Computed values

Task: estimate the DFT-PBE result for In3B2P3Sb2 in R3m (under 4 GPa).
Answer: unit cell dimension a 3.567 angstrom, lattice constant c 57.70 angstrom, ρ 5.505 g/cm^3, avg. NN distance r_NN 2.324 angstrom and average distance from the In site to its first coordination shell 2.783 angstrom

Q: What does AM05 give for Mn5Pt3Ni2 in P4/mmm?
A: The net magnetization is 2.13 Bohr magnetons per atom.

Q: What does DFT-PBE give for Zn4GeSiO8 in I-4 (+4.5% uniaxial strain along [100])?
A: The calculated electronic band gap is 2.33 eV.

Task: estimate the DFT-r2SCAN result for Ge3TiO8 in C2/m.
Answer: electron effective mass m* 1.37 m_0

Task: estimate the r2SCAN+rVV10 result for monoclinic InSe in C2/m (+3.6% biaxial strain in the (001) plane).
Answer: volume per atom 26.6 Å³ per atom

Q: What does DFT-r2SCAN give for Hf2S2SeTe in P3m1 (on the lattice of Mo2S2SeTe)?
A: The D(E) averaged from about 0.2 eV below to about 0.2 eV above E_F is 0.569 states/eV per atom.

Q: What does non-SCC DFTB (tight binding) give for coesite (silica) (-3% (001) biaxial strain)?
A: The lowest zone-center optical phonon frequency (negative if imaginary) is 84.98 cm-1.

Q: What does DFT-PBEsol give for Si4C in C2/m (under 3 GPa)?
A: The D(E) averaged from about 0.2 eV below to about 0.2 eV above E_F is 0.095 states/eV per atom.

Task: estimate the DFT-PBEsol result for nickeline (NiAs) in P63/mmc.
Answer: D(E) averaged from about 0.2 eV below to about 0.2 eV above E_F 0.592 states/eV per atom and ⟨v_F⟩ 5.228 10⁵ m/s

Q: What does revPBE give for L12 TiAl3 in Pm-3m?
A: The D(E) averaged from about 0.2 eV below to about 0.2 eV above E_F is 0.580 states/eV per atom and the ⟨v_F⟩ is 5.093 10⁵ m/s.

Task: estimate the SevenNet-0 (machine-learned potential) result for ordered Cu3Sn0.5Ge0.5 in Pmm2 (+3% uniaxial deformation along [001]).
Answer: volume per atom 13.7 Å³ per atom

Q: What does PET-OMAD-S (machine-learned potential) give for ordered Si0.5Sn0.5 in P-6m2?
A: The volume per atom is 26.8 Å³ per atom.

Q: What does MS2 give for Ti5C2N3 in R-3m (-3% (0001) biaxial strain)?
A: The calculated electronic band gap is 0.00 eV.

Task: estimate the PBE0@PBE result for a 2D slab of aluminum nitride (-1.6% uniaxial strain along the shortest lattice vector).
Answer: calculated lowest direct bandgap 5.534 eV

Task: estimate the DFT-r2SCAN result for CdMnSeTe in R3m (non-spin-polarized).
Answer: volume per atom 25.2 Å³ per atom

Q: What does rev-vdW-DF2 give for a sheet of HfTi2Se5Te (remark: doubtful)?
A: The WF is 5.25 eV.